Simulation summary

According to HSE06, interstitial H near SiO₂-covered polar faces of Al₀.₂₅Ga₀.₇₅N (2.6 Å into the Al0.25Ga0.75N from interface 2, the N face, (000-1), of Al0.25Ga0.75N against SiO2, bonded to 1 N at charge +1, bonded to 3 Al at charge -1) (remark: one site in one model; one charge is only metastable; the H stays a proton, with its electrons on the stack's own atoms; this method missed its lab check) has an ε(+1/0) − E_VBM, Al₀.₂₅Ga₀.₇₅N of 3.82 eV, a trap level (+1/0) below E_C of Al₀.₂₅Ga₀.₇₅N of -0.10 eV, a +1/0 CTL referenced to the VBM of amorphous SiO₂ of 4.73 eV and an energy from the +1/0 transition level up to the amorphous SiO₂ CBM of 2.74 eV. According to HSE06, a nitrogen dangling bond with two Ga neighbours and one Al neighbour plus an added F atom, near the interface of Si₃N₄ grown on the polar faces of Al₀.₂₅Ga₀.₇₅N (1.1 Å into the Al0.25Ga0.75N from interface 2, the N face, (000-1), of Al0.25Ga0.75N against Si3N4) (remark: one site in one model; a metastable level; a lower structure may be missing; the carrier is trapped on other atoms nearby; this method missed its lab check) has an ε(+1/0) − E_VBM, Al₀.₂₅Ga₀.₇₅N of 1.35 eV.